DFT results

When BaSm2CuO5 (Pnma) is measured, the static permittivity is 16.5 (ceramic, microwave frequency). When BaSm2CuO5 (Pnma) is calculated with revPBE+D3, the ε_s is 22.6.